Computed values

Crystal & Space group & Method & Net moment [μB per atom] \\
\hline
CsRhPd$_4$As$_3$ & Cmcm & r²SCAN & 0.00 \\